First-principles data

* orthorhombic F2O2Ru (space group Cmce): the Bethe-Salpeter equation for an X-ray absorption spectrum (on r2SCAN's bands) BSE-calculated cross-section σ at the first peak of the oxygen K-edge NEXAFS spectrum 6.27 Mb
* (NO)2(B2F7)(BF4) (space group C2): the Bethe-Salpeter equation for an X-ray absorption spectrum (on r2SCAN's bands) (remark: at one of O's 2 sites) BSE-calculated cross-section σ at the first peak of the oxygen K-edge NEXAFS spectrum 9.84 Mb
* (OF2)(PF5) (space group Amm2): the Bethe-Salpeter equation for an X-ray absorption spectrum (on r2SCAN's bands) BSE-calculated cross-section σ at the first peak of the oxygen K-edge NEXAFS spectrum 9.72 Mb
* rhombohedral BiF6NO (space group R3): the Bethe-Salpeter equation for an X-ray absorption spectrum (on r2SCAN's bands) BSE-calculated cross-section σ at the first peak of the oxygen K-edge NEXAFS spectrum 10.54 Mb
* TaOF3 (space group Immm): the Bethe-Salpeter equation for an X-ray absorption spectrum (on r2SCAN's bands) BSE-calculated cross-section σ at the first peak of the oxygen K-edge NEXAFS spectrum 1.95 Mb
* (NO)(BF4) (space group Pnma): the Bethe-Salpeter equation for an X-ray absorption spectrum (on r2SCAN's bands) BSE-calculated cross-section σ at the first peak of the oxygen K-edge NEXAFS spectrum 10.12 Mb
* α-tungstic oxide (space group P4/nmm), element: O, site: O1: the Bethe-Salpeter equation for an X-ray absorption spectrum (on r2SCAN's bands) (remark: at one of O's 2 sites) BSE-calculated cross-section σ at the first peak of the oxygen K-edge NEXAFS spectrum 2.76 Mb
* IOF5 (space group I4): the Bethe-Salpeter equation for an X-ray absorption spectrum (on r2SCAN's bands) BSE-calculated cross-section σ at the first peak of the oxygen K-edge NEXAFS spectrum 3.41 Mb
* 2H-copper(I) aluminate: the Bethe-Salpeter equation for an X-ray absorption spectrum (on r2SCAN's bands) BSE-calculated cross-section σ at the first peak of the oxygen K-edge NEXAFS spectrum 1.05 Mb
* tetragonal Ag6O8SSi (space group I41/amd): the Bethe-Salpeter equation for an X-ray absorption spectrum (on r2SCAN's bands) (remark: at one of O's 2 sites) BSE-calculated cross-section σ at the first peak of the oxygen K-edge NEXAFS spectrum 0.89 Mb
* rhombohedral F6NOSb (space group R3): the Bethe-Salpeter equation for an X-ray absorption spectrum (on r2SCAN's bands) BSE-calculated cross-section σ at the first peak of the oxygen K-edge NEXAFS spectrum 10.55 Mb
* CaAl3NOF12 (space group R3m): the Bethe-Salpeter equation for an X-ray absorption spectrum (on r2SCAN's bands) BSE-calculated cross-section σ at the first peak of the oxygen K-edge NEXAFS spectrum 10.03 Mb
* triclinic Ag2F7NO (space group P1): the Bethe-Salpeter equation for an X-ray absorption spectrum (on r2SCAN's bands) BSE-calculated cross-section σ at the first peak of the oxygen K-edge NEXAFS spectrum 8.81 Mb
* Cs3KNa2Y2(O2)F10 (space group Immm): the Bethe-Salpeter equation for an X-ray absorption spectrum (on r2SCAN's bands) BSE-calculated cross-section σ at the first peak of the oxygen K-edge NEXAFS spectrum 5.84 Mb
* triclinic F13O2V3 (space group P-1): the Bethe-Salpeter equation for an X-ray absorption spectrum (on r2SCAN's bands) (remark: at one of O's 2 sites) BSE-calculated cross-section σ at the first peak of the oxygen K-edge NEXAFS spectrum 2.04 Mb
* trigonal OP2Si2 (space group P-3m1): the Bethe-Salpeter equation for an X-ray absorption spectrum (on r2SCAN's bands) BSE-calculated cross-section σ at the first peak of the oxygen K-edge NEXAFS spectrum 1.89 Mb